{"formula": "Bi2Ni3Se2", "sg": "C2/m, #12", "case": "neutral missing Bi atom (site 1 of 2), 28-atom cell, from the pure elements", "xc": "PET-OMat-S (machine-learned potential)", "defect formation energy [eV]": 0.6}